Relaxed structures from a DFT study of a vacancy of Cu next to interstitial H in Cu2O (Pn-3m)

They can include metastable forms, forms that only their symmetry keeps from distorting, and reference structures, such as a clean host or a free molecule. Many lattices were held, and may come from another functional. Learned potentials proposed many of the starting structures, and made any amorphous part.

A supercell with the defect (47 Cu, 1 H and 24 O atoms), relaxed in r2SCAN:
72
Lattice="8.494 -4.247 -4.247 -8.494 -4.247 -4.247 4.247 4.247 -8.494" pbc="T T T"
O 3.204 -5.308 -13.798
O 3.253 -1.103 -13.824
Cu 2.132 -2.174 -12.824
Cu 6.396 -2.134 -12.764
Cu 4.247 -4.217 -12.712
Cu -2.103 -2.09 -12.736
Cu -4.167 0.01 -12.721
Cu 0.187 -0.063 -12.545
O 0.998 -3.156 -11.746
O 5.29 -3.121 -11.626
O 1.354 0.773 -11.374
Cu 4.107 -1.975 -10.754
Cu 2.085 -4.17 -10.665
Cu 6.299 -4.274 -10.558
Cu -0.082 -2.182 -10.61
Cu 8.438 -2.121 -10.615
Cu -2.067 -0.02 -10.585
Cu 6.326 0.012 -10.647
Cu 10.607 0 -10.619
Cu 0.185 1.941 -10.54
H 2.341 -0.223 -10.401
O 2.926 -0.81 -9.818
O -1.055 -5.295 -9.556
O 3.158 -5.222 -9.606
O 7.347 -1.072 -9.57
O -1.088 -1.126 -9.483
O 3.238 3.189 -9.501
Cu 4.101 0.135 -8.657
Cu 1.988 -1.976 -8.64
Cu 2.152 -6.317 -8.523
Cu 0.032 -4.211 -8.504
Cu 4.228 -4.212 -8.513
Cu 6.331 -2.154 -8.491
Cu 8.421 0.002 -8.529
Cu -2.162 -2.166 -8.416
Cu -0.073 -0.02 -8.414
Cu 2.128 2.182 -8.425
O 1.12 -3.122 -7.454
O 5.27 1.024 -7.512
O 1.173 -7.43 -7.437
O -3.224 -3.225 -7.356
O 5.315 -3.234 -7.408
O 1.023 1.086 -7.43
Cu 0.084 -6.384 -6.394
Cu 2.194 -4.258 -6.432
Cu -4.283 -2.091 -6.373
Cu -0.028 -2.148 -6.352
Cu 4.26 -2.136 -6.383
Cu 8.487 -2.14 -6.382
Cu 2.115 0.022 -6.401
Cu 6.348 -0.018 -6.41
Cu 4.241 2.105 -6.403
Cu -4.231 -6.317 -6.329
Cu -2.11 -4.279 -6.334
Cu 6.391 -4.295 -6.344
Cu -6.332 -4.21 -6.328
O 3.258 -5.394 -5.403
O 3.204 -1.035 -5.365
O -1.172 -1.171 -5.251
O -5.225 -5.21 -5.214
Cu 4.262 -4.287 -4.295
Cu 0.08 -4.247 -4.319
Cu 2.145 -2.099 -4.302
Cu 2.116 2.103 -4.26
Cu 6.36 -2.118 -4.245
Cu -0.067 -0.078 -4.23
Cu 4.239 -0.005 -4.237
Cu -2.059 -2.316 -4.059
O 5.267 -3.181 -3.186
O 1.072 -3.137 -3.23
O 1.041 1.015 -3.208
Cu 0.071 -2.058 -2.118

A supercell with the defect (79 Cu, 1 H and 40 O atoms), relaxed in PBEsol:
120
Lattice="-8.494 4.247 8.494 8.494 -8.494 4.247 8.494 4.247 8.494" pbc="T T T"
Cu 2.112 0.01 2.111
O 3.18 -1.065 3.162
Cu 6.454 -6.422 4.168
Cu 4.231 -4.235 4.245
Cu 2.128 -2.125 4.248
Cu 4.255 0.013 4.205
Cu 0.02 -0.013 4.258
Cu 2.15 2.118 4.263
O 5.285 -3.165 5.32
O 1.089 1.045 5.33
O 5.322 1.077 5.265
O -3.288 1.152 5.382
Cu -4.454 2.318 6.232
Cu -0.014 -2.095 6.346
Cu 6.386 0.02 6.345
Cu 4.247 2.116 6.347
Cu 8.47 -6.36 6.402
Cu 6.351 -4.231 6.386
Cu 4.182 -2.169 6.426
Cu 2.071 -0.07 6.437
Cu -2.191 0.063 6.394
Cu -0.004 2.11 6.373
O -5.62 3.492 7.131
O -1.09 -1.031 7.398
O 7.461 -1.024 7.426
O -1.086 3.179 7.424
O 3.175 3.157 7.431
O 7.404 -5.301 7.464
O 3.069 -1.182 7.527
O 7.409 3.142 7.475
Cu 4.318 -4.254 8.42
Cu 6.309 -6.33 8.542
Cu 8.492 -4.233 8.504
Cu 6.398 -2.098 8.478
Cu 10.618 -2.086 8.493
Cu 4.169 -0.089 8.537
Cu -0.018 0.01 8.474
Cu 8.548 0.061 8.461
Cu -2.112 2.1 8.509
Cu 2.124 2.08 8.497
Cu 6.328 2.077 8.515
Cu 4.26 4.226 8.473
Cu 8.425 4.238 8.566
Cu 2.216 -2.348 8.708
O 5.32 -3.162 9.528
O 9.644 1.148 9.482
O 9.569 -3.168 9.557
O -3.154 1.032 9.59
O 1.072 1.012 9.57
O 5.263 1 9.56
O 1.401 -3.521 9.888
Cu -2.195 4.194 10.541
Cu 10.62 -4.252 10.617
Cu 6.355 -4.24 10.607
Cu 4.329 -2.053 10.629
Cu 8.505 -2.117 10.638
Cu 12.755 -2.118 10.62
Cu -2.041 -0.074 10.576
Cu 2.15 -0.03 10.649
Cu 6.355 -0.028 10.639
Cu 10.664 0.049 10.567
Cu -4.229 2.097 10.637
Cu -0.013 2.088 10.604
Cu 4.237 2.105 10.625
Cu 8.543 2.155 10.579
Cu 6.396 4.234 10.596
Cu 2.112 4.25 10.62
Cu 0.233 -2.342 10.707
H 2.26 -4.385 10.759
O -0.934 -1.17 11.571
O -1.103 3.172 11.625
O 7.433 -1.072 11.717
O 11.666 -1.054 11.665
O 3.245 -1.043 11.737
O 3.194 3.194 11.687
O 7.452 3.172 11.675
Cu 4.047 -4.108 12.549
Cu 8.46 -4.24 12.746
Cu 6.328 -2.167 12.718
Cu 10.597 -2.12 12.733
Cu 0.05 -0.065 12.683
Cu -2.153 2.132 12.729
Cu 2.118 2.117 12.737
Cu -0.041 4.233 12.692
Cu 2.126 6.291 12.655
Cu 2.135 -2.046 12.826
Cu 4.304 0.018 12.805
Cu 8.499 -0.009 12.779
Cu 6.405 2.12 12.768
Cu 4.206 4.295 12.776
O 5.215 -3.258 13.716
O 13.851 -3.196 13.747
O 1.036 -3.159 13.814
O 9.527 -3.176 13.811
O 1.044 1.041 13.787
O 9.571 1.064 13.829
O 1.018 5.3 13.758
O 5.366 1.073 13.875
Cu 4.215 -2.161 14.824
Cu 12.784 -2.144 14.813
Cu 2.103 4.277 14.841
Cu 8.54 -2.071 14.923
Cu 2.128 -0.006 14.861
Cu 10.639 -0.019 14.875
Cu -0.004 2.124 14.851
Cu 4.27 2.157 14.889
Cu -0.081 6.295 14.866
Cu 6.465 0.059 14.963
O 3.209 -1.064 15.925
O 11.723 -1.107 15.9
O 3.176 3.234 15.916
O 7.558 -0.968 16.04
Cu 1.985 6.563 16.799
Cu 6.436 -2.066 17.02
Cu 4.281 -0.005 16.989
Cu 6.359 2.148 16.971
Cu 4.265 4.242 17.007
Cu 8.723 -0.097 17.21
O 5.34 1.064 18.059
Cu 6.388 -0.017 19.127

A supercell with the defect (79 Cu, 1 H and 40 O atoms), relaxed in RPBE:
120
Lattice="-8.494 4.247 8.494 8.494 -8.494 4.247 8.494 4.247 8.494" pbc="T T T"
Cu 2.093 0.044 2.09
O 3.136 -1.039 3.156
Cu 6.456 -6.375 4.155
Cu -0.001 -0.003 4.237
Cu 4.229 0.017 4.204
Cu 4.256 -4.248 4.259
Cu 2.126 -2.13 4.254
Cu -2.185 2.123 4.307
O 5.319 1.076 5.247
O 5.3 -3.143 5.317
O 1.1 1.063 5.276
O -3.301 1.151 5.429
Cu -0.001 2.105 6.336
Cu 4.241 2.101 6.347
Cu -4.464 2.323 6.285
Cu 8.462 -6.338 6.4
Cu 6.367 -4.232 6.364
Cu 0.021 -2.138 6.368
Cu 4.18 -2.144 6.41
Cu 8.472 -2.093 6.371
Cu 2.07 -0.058 6.389
Cu -2.18 0.049 6.398
Cu 6.356 0.017 6.358
O -5.654 3.527 7.105
O -1.076 -1.061 7.381
O -1.091 3.162 7.395
O 3.173 3.151 7.433
O 7.382 -5.309 7.477
O 3.015 -1.197 7.502
O 7.469 -0.979 7.456
O 7.407 3.147 7.503
Cu 4.32 -4.273 8.413
Cu 10.651 -6.337 8.47
Cu 8.489 -4.232 8.496
Cu 6.409 -2.087 8.475
Cu 10.622 -2.077 8.502
Cu 4.155 -0.104 8.479
Cu -0.002 -0.035 8.469
Cu 8.567 0.077 8.517
Cu -2.152 2.119 8.482
Cu 2.118 2.067 8.489
Cu 6.317 2.066 8.52
Cu -0.039 4.22 8.489
Cu 4.258 4.223 8.482
Cu 8.425 4.254 8.574
Cu 2.198 -2.368 8.707
O 5.321 -3.165 9.502
O 5.255 0.956 9.533
O 9.702 1.163 9.508
O 9.568 -3.166 9.555
O 1.077 0.982 9.56
O -3.173 1.069 9.602
O 1.443 -3.561 9.927
Cu -2.184 4.217 10.542
Cu 10.619 -4.253 10.618
Cu 6.348 -4.242 10.593
Cu 4.344 -2.059 10.612
Cu 8.508 -2.108 10.641
Cu 12.755 -2.116 10.649
Cu -2.06 -0.05 10.573
Cu 2.162 -0.05 10.637
Cu 6.383 -0.023 10.63
Cu 10.671 0.038 10.613
Cu -4.269 2.142 10.618
Cu 0.004 2.077 10.589
Cu 4.261 2.08 10.615
Cu 8.549 2.132 10.594
Cu 2.127 4.205 10.62
Cu 6.379 4.232 10.61
H 2.214 -4.338 10.714
Cu 0.245 -2.347 10.681
O -0.925 -1.16 11.522
O -1.089 3.17 11.599
O 7.438 -1.07 11.736
O 11.659 -1.077 11.716
O 3.277 -1.041 11.724
O 3.233 3.172 11.694
O 7.436 3.15 11.675
Cu 4.039 -4.139 12.541
Cu 6.339 -2.169 12.748
Cu 0.017 -0.043 12.669
Cu -2.133 2.135 12.714
Cu 2.121 2.119 12.741
Cu -0.046 4.221 12.692
Cu 2.119 6.258 12.673
Cu 10.593 -2.164 12.77
Cu 2.146 -2.016 12.811
Cu 4.31 0.031 12.806
Cu 8.523 -0.018 12.79
Cu 6.384 2.113 12.775
Cu 4.236 4.277 12.794
O 5.199 -3.274 13.711
O 13.874 -3.189 13.726
O 9.508 -3.226 13.832
O 1.03 -3.114 13.79
O 9.612 1.03 13.85
O 1.006 1.064 13.782
O 0.985 5.3 13.773
O 5.355 1.075 13.902
Cu 12.796 -2.171 14.813
Cu 4.245 -2.133 14.824
Cu 8.511 -2.101 14.923
Cu 10.659 -0.059 14.907
Cu 2.117 0.04 14.859
Cu 4.25 2.168 14.898
Cu 2.087 4.291 14.852
Cu -0.096 6.301 14.888
Cu 6.457 0.035 14.961
O 11.736 -1.16 15.926
O 3.229 -1.015 15.903
O 3.17 3.259 15.927
O 7.576 -0.954 16.046
Cu 2.025 6.583 16.808
Cu 6.426 -2.064 16.991
Cu 4.29 0.027 16.997
Cu 6.396 2.136 16.993
Cu 4.245 4.293 17.007
Cu 8.736 -0.088 17.224
O 5.352 1.079 18.083
Cu 6.402 -0.015 19.137
